Calculated properties

crystal	symmetry	case	functional	remark	result	experimental value
cubic W (wolfram)	Im-3m, No. 229	N–vacancy complex, N coordination: 5 W, incl. E_f(vacancy), N source: N2 gas	RPBE on rescaled r²SCAN geometries	not checked against measurements	solution energy E_sol excluding zero-point energy 2.57 eV; energy of dissolution (r2SCAN ZPVE included) 2.59 eV	-
an isolated pair of neutral Mg and Se atoms	-	lowest electronic state found, relative to the separate atoms	scalar-relativistic ωB97M-V	not checked against measurements	pair potential V(r) at r = 1.8 Å 0.800 eV; pair potential V(r) at r = 2 Å -1.070 eV; pair potential V(r) at r = 2.2 Å -1.602 eV	-
the reaction Ti(CH3)Cl3* → Ti(CH3)Cl2* + Cl* on Si-terminated C49-TiSi2(021) (axes a < c < b)	-	-	rev-vdW-DF2	this method puts whole depositions too far uphill; the surface itself rearranges	reaction energy with each species adsorbed separately -1.47 eV	-
the reaction Al(N(CH3)2)F2* → Al(N(CH3)2)F* + F* on Al-terminated Al3Ti(110)	-	-	rev-vdW-DF2	-	r(Al···F) of the scissile bond in the transition structure 3.18 Å; imaginary frequency of the transition state (magnitude, rigid slab) 118 cm-1; net Bader charge of the adsorbate at the transition state -1.47 e; zero-point vibrational energy correction to the forward reaction barrier -0.03 eV	-
the reaction SiHOC(CH3)(CHC(CH3)(O))* → acac* + SiH* on Ni(111)	-	acac: acetylacetonate	r²SCAN+rVV10//rev-vdW-DF2	not checked against measurements	reaction energy with each species adsorbed separately 0.28 eV	-
Si (elemental silicon)	-	vacancy-assisted diffusion of substitutional As on Si sites, path: the lowest for long-range travel, charge 0	r²SCAN	-	diffusion barrier 1.14 eV	-
gaseous PEt3	-	name: triethylphosphine	ωB97M-V//ωB97X-D3(BJ)	not checked against measurements	adiabatic ionisation energy 7.53 eV	-
c-diindium trioxide	-	Mo replacing In (MoIn), In sublattice position coordinated by 6 O atoms, mean separation 2.19 Å, total spin magnetization 0 μB (charge state +3), 1 μB (charge state +2)	HSE06	such values missed their lab check	relaxation energy in charge state +3, from the equilibrium geometry of charge state +2 0.88 eV; SHR in charge state +3, from the geometry of charge state +2 19; accepting-mode phonon energy ħΩ for charge state +3, along the +3/+2 configuration coordinate 42 meV; relaxation energy in charge state +2, from the equilibrium geometry of charge state +3 0.91 eV; SHR in charge state +2, from the geometry of charge state +3 20; accepting-mode phonon energy ħΩ for charge state +2, along the +3/+2 configuration coordinate 40 meV	-
Mo_Ru in the outermost atomic layer of Ru(10-10)	-	-	RPBE on rescaled rev-vdW-DF2 geometries	the same calculation in rev-vdW-DF2 missed its lab check on pure metals	ΔE_sub (Mo from Mo(s), Ru to Ru(s)) -0.27 eV; E_seg (vs. equivalent site 4.6 Å deep, negative when this site is preferred) -0.02 eV	-
SiH4 adsorbed on hydroxylated monoclinic HfO2(001) with 7.6 × 10¹⁴ bridging OH per cm²	-	molecular adsorption, coverage 0.95 nm⁻²	HSE06-D3//r²SCAN+rVV10	not checked against measurements	E_ads (negative for stable adsorption) -0.40 eV	-
clean a-InGaZnO4 slab	-	surface In atom (bonded to 4 O, and to Cl of the adsorbate; 1.2 Å below the adsorbate-free surface's top heavy atom) beside intact adsorbed ZrCl4, at a coverage of 0.86/nm²	PBEsol ΔSCF on r²SCAN+rVV10 geometries	its lab check passed, but had no case like this; one small patch, and a learned potential made the glass	In 3d5/2 CLS relative to the substrate component 0.29 eV	-
Sc,Ta-codoped polar orthorhombic Hf0.5Zr0.5O2 (Pca2₁) with 12.5% Sc and 12.5% Ta on the cation sites	-	zero stress, single Hf12Zr12Sc4Ta4O64 SQS, homogeneous polarization switching via Pbcm, O ions crossing the cation planes	PBEsol	the same calculation in r2SCAN+rVV10 missed its lab check; real films switch at far lower fields	intrinsic switching field from the maximum slope of the energy path, forward 17.7 MV/cm; ideal coercive field from the steepest point of the switching energy profile, backward 16.7 MV/cm	-
tetragonal germanium(IV) oxide	-	Ge vacancy (VGe), charge -2, spin 1, about Ci symmetry, nucleus: Ge with 6 O at 1.74 to 1.96 Å, 1.9 Å from the atom with the most spin, mean of 2 alike	r²SCAN on HSE06 geometries	the isotropic part lacks core polarization	isotropic ⁷³Ge hyperfine constant 5.79 MHz; ⁷³Ge dipolar hyperfine constant T (A∥ = a_iso + 2T) 0.15 MHz	-
reaction Al(acac)I2* → Al(acac)I* + I* on Al-terminated θ-CuAl2(001)	-	acac: acetylacetonate	RPBE//rev-vdW-DF2	-	apparent activation energy relative to the gas-phase reactant -0.44 eV	-
gaseous Mo(CO)(NO)	-	name: carbonyl(nitrosyl)molybdenum	ωB97M-V//ωB97X-D3(BJ)	not checked against measurements; a ground state's spin is unsure; spin-contaminated	ionization energy without geometry relaxation 7.24 eV; adiabatic ionisation energy 6.89 eV	-
amorphous indium zinc oxide with an atomic In:Zn ratio of 1:5	-	O atom (bonded to 1 In and 2 Zn; 3.24 Å from the defect) at an O vacancy holding two H (charge 0; as two H on metals; the missing O was bonded to 3 In; nearest metals In at 2.0 Å, In at 2.3 Å, In at 2.8 Å, Zn at 3.5 Å and Zn at 3.6 Å)	r²SCAN	such values missed their lab check; a learned potential made the glass	¹⁷O quadrupolar coupling constant C_Q 3.71 MHz; EFG asymmetry parameter η 0.46	-
aqueous conversion of [VO(OH)2(H2O)2] (trigonal bipyramidal, doublet) to [V(OH)4] (tetrahedral, doublet)	-	mass-balanced with liquid-phase water	PBE0-D3(BJ)/SMD//B3LYP-D4 with no outer waters	not checked against measurements	ΔG° at 25 °C 8.8 kJ mol⁻¹	-
polar Pca2₁ phase of HfO2 with 6.25 cat.% Al and compensating vacancies on 1.56% of O sites, the Al filling adjacent cation planes perpendicular to b in turn	-	uniform P → −P switching, polar ↔ spacer layer conversion, unstressed Hf30Al2O63 cell	PBEsol	not checked against measurements	energy difference between the reversed and initial states at fixed dopant positions 9.3 meV per formula unit; Ps = ΔP/2 along the c axis 44.9 μC/cm²	-
Cu4/Rh(111)	-	most stable structure that is 3D or stands on the surface	PBEsol	-	shortest Cu-Cu internuclear distance in the cluster 2.36 Å; shortest bond length to surface Rh 2.52 Å; net atomic charge summed over the cluster, Bader method 0.39 e; cluster net spin magnetic moment from Hirshfeld analysis 0.0 Bohr magnetons; adhesion energy of the cluster to the support, without cluster relaxation energy (positive = attractive) 7.93 eV	-
lone ruthenium adatom on a pseudomorphic Zn monolayer film on Cu(100)	-	-	transition-state theory on RPBE	not checked against measurements; the adatom is metastable, as it's lower once it enters or rearranges the surface; the adatom is partly embedded, or the surface buckles under it; functionals disagree on its spin; the added element's arrangement is assumed; the prefactor is assumed, and may be tenfold off	site-to-site jump frequency per path along the easiest direction at 25 °C 76000 s⁻¹; site-to-site jump frequency per path along the easiest direction at 100 °C 3.7e+06 s⁻¹; site-to-site jump frequency per path along the easiest direction at 250 °C 3.4e+08 s⁻¹; site-to-site jump frequency per path along the easiest direction at 400 °C 4.4e+09 s⁻¹	-
8L MoS2 (AbA BcB CaC AbA BcB CaC AbA BcB stacking)	-	bottom-up stacking notation, uppercase anions	r²SCAN+rVV10	not checked against measurements	valence band maximum at the Γ point with respect to the top-surface vacuum level -5.601 eV; projected weight of the highest-energy valence band state on layer 1 from the bottom 0.00 %; projected weight of the highest-energy valence band state on layer 2 from the bottom 0.00 %; projected weight of the highest-energy valence band state on layer 3 from the bottom 0.00 %; projected weight of the highest-energy valence band state on layer 4 from the bottom 2 %; projected weight of the highest-energy valence band state on layer 5 from the bottom 10 %	-
AlN (aluminium nitride)	-	Ta replacing Al (TaAl), neutral defect with 2 unpaired electrons, concentration 1 × 10²⁰ cm⁻³, directionally averaged	r²SCAN + T-matrix and Boltzmann transport	this method missed its lab check; leaves out scattering by the defect's spin or reorientation	lattice thermal conductivity reduction at 300 K 70 %; 1/κ_defective − 1/κ_pristine at 300 K 6.7 m K/kW	-
clean Mo(110)	-	reaction [C5H7O2]* + Ru(tmm)(CO)3 → [C5H7O2]Ru(tmm)(CO)2* + CO (Ru(tmm)(CO)3 = tricarbonyl(trimethylenemethane)ruthenium) at a full inhibitor layer of acetylacetone (enol) (bound by Hacac → C5H7O2* + ½ H2; 3.3 per nm²), A = 1.54 nm², P = 10 Pa	transition-state theory on r²SCAN+rVV10	not checked against measurements; a higher saddle may lie on the way; an unconfirmed saddle; with estimated vibrations	log10(net TOF / s⁻¹) at 150 °C, without competing reactions -30.6; log10(net TOF / s⁻¹) at 250 °C, without competing reactions -25.3; log10(net TOF / s⁻¹) at 350 °C, without competing reactions -21.7	-
orthorhombic Ni2Si (dinickel silicide)	Pnma, No. 62	(012)-oriented surface, outer planes as cut: Si/Si/Ni/Ni at depths of 0.0/0.1/0.4/0.5 Å, axes: 5.0 × 3.7 × 7.0 Å	r²SCAN+rVV10//rev-vdW-DF2	not checked against measurements	work function Φ 5.07 eV	Ni2Si (Pnma): work function = 4.79 eV (polycrystal)
Si–H bond cleavage in Si(SiH3)3-H (Si cluster model) by H2O in aqueous solution	-	in neat water with 3 additional explicit waters, associative route	LC-ωPBE-D3(BJ)/SMD//B3LYP-D4	this method missed its lab check; the change with temperature is unreliable	log10 of the per-bond transition state theory rate in s⁻¹ at 80 °C in pure H2O -10.2; log10 of the per-bond transition state theory rate in s⁻¹ at 160 °C in pure H2O -7.5	-
gaseous Au(CO)	-	name: carbonylgold	ωB97M-V//ωB97X-D3(BJ)	not checked against measurements	ionization energy without geometry relaxation 7.68 eV; adiabatic ionisation energy 7.33 eV; E(neutral) − E(anion) with both at the neutral equilibrium geometry 1.15 eV; adiabatic electron affinity Eea 1.53 eV	-
Al(Me-amd)I* → AlI* + Me-amd* on the Al/Rh-terminated RhAl(110) surface	-	Me-amd: N,N'-dimethylacetamidinate	harmonic transition-state theory on optB88-vdW//rev-vdW-DF2	the same calculation in rev-vdW-DF2 missed its lab check on barriers; DFT didn't follow the whole path	log10 of the reverse rate constant in s⁻¹ at 300 °C, per site at unit coverages 11.8	-
amorphous In-Ga-Zn oxide (In:Ga:Zn = 2:1:1)	-	O atom (bonded to 3 In and 1 Zn; 2.66 Å from the defect) at an O vacancy (charge +2; the missing O was bonded to 2 In and 1 Zn; nearest metals In at 2.2 Å, Zn at 2.4 Å, In at 2.4 Å, In at 3.1 Å and Zn at 3.2 Å)	r²SCAN	not checked against measurements; a learned potential made the glass; without the cell's charged background, about 0.2 eV higher per unit of positive charge; with the core hole its sign may differ	initial-state oxygen 1s core-electron binding energy minus its mean value in the film without defects 0.12 eV; O 1s BE shift (initial state only, same atom, defective minus pristine) 0.20 eV	-
CH2CHCHC adsorbed on the Al/Ni-terminated NiAl(110) surface	-	-	r²SCAN+rVV10//rev-vdW-DF2	the same calculation in rev-vdW-DF2 missed its lab check	formation energy with CH4(g) and H2(g) as reference states 5.49 eV	-
splitting of a free, rearranged IrOCl4⁺ ion into neutral IrOCl3 and a singly charged chlorine cation	-	-	ωB97M-V//ωB97X-D3(BJ)	not checked against measurements	dissociation energy at 0 K 4.25 eV	-
diffusion of the Co self-interstitial along the Σ9 (221)[1-10] symmetric tilt grain boundary in fluorite CoSi2	-	-	RPBE	not checked against measurements	defect formation energy at the boundary minus that of the same defect in bulk CoSi2 -0.05 eV	-
zinc-blende GeSi	F-43m	Nb on Si's site, ordered model, charge -1, 2 unpaired electrons, no free-carrier scattering	HSE06 (partly with r²SCAN force constants) + T-matrix and Boltzmann transport	the same calculation in r2SCAN missed its lab check on dopants that give free carriers; leaves out scattering by the defect's spin or reorientation; from a small supercell, whose images affect the defect strongly; the real, disordered material conducts heat much less well	critical defect concentration for a 10% drop in κL at 300 K 1.2e+18 cm^-3; critical defect concentration for a 50% drop in κL at 300 K 2.8e+19 cm^-3	-